Relaxed structures from a DFT study of a free-standing 0.94 nm diameter [100] nanowire of RhSi (Pnma); 28 atoms per repeat

They can include metastable forms, forms that only their symmetry keeps from distorting, and reference structures, such as a clean host or a free molecule. Many lattices were held, and may come from another functional.

A wire (14 Rh and 14 Si atoms), relaxed in PBEsol:
28
Lattice="5.5466 0 0 0 20 0 0 -10 17.3205" pbc="T F F"
Si 1.179 5.238 4.849
Rh 2.78 6.821 5.437
Rh 2.701 3.572 5.566
Rh 5.428 6.809 5.899
Rh 5.541 3.57 5.991
Si 1.539 1.623 6.51
Si 3.849 5.246 6.726
Si 3.908 2.003 6.798
Si 3.845 8.422 6.818
Si 1.683 7.076 7.431
Si 1.65 3.78 7.775
Rh 0.061 1.936 8.399
Rh 0.048 5.467 8.416
Rh 0.073 8.438 8.395
Rh 2.835 1.936 8.921
Rh 2.822 5.467 8.904
Rh 2.846 8.438 8.925
Si 4.423 3.78 9.545
Si 4.457 7.076 9.89
Si 1.134 2.003 10.522
Si 1.072 8.422 10.502
Si 1.076 5.246 10.594
Si 4.313 1.623 10.81
Rh 2.768 3.57 11.33
Rh 2.655 6.809 11.422
Rh 5.474 3.572 11.754
Rh 0.007 6.82 11.884
Si 3.953 5.238 12.471

A wire (14 Rh and 14 Si atoms), relaxed in r2SCAN:
28
Lattice="5.5466 0 0 0 20 0 0 -10 17.3205" pbc="T F F"
Si 1.184 5.242 4.835
Rh 2.775 6.836 5.437
Rh 2.716 3.573 5.55
Rh 5.425 6.807 5.893
Rh 0.004 3.549 5.964
Si 1.567 1.615 6.513
Si 3.845 5.25 6.717
Si 3.903 1.988 6.797
Si 3.821 8.456 6.816
Si 1.681 7.088 7.433
Si 1.653 3.771 7.752
Rh 0.067 1.925 8.385
Rh 0.04 5.452 8.423
Rh 0.061 8.45 8.386
Rh 2.84 1.925 8.936
Rh 2.814 5.452 8.898
Rh 2.834 8.45 8.935
Si 4.426 3.771 9.569
Si 4.454 7.088 9.888
Si 1.129 1.988 10.523
Si 1.048 8.456 10.504
Si 1.071 5.25 10.604
Si 4.34 1.615 10.808
Rh 2.777 3.549 11.357
Rh 2.652 6.806 11.427
Rh 5.489 3.572 11.771
Rh 0.002 6.835 11.883
Si 3.957 5.241 12.486
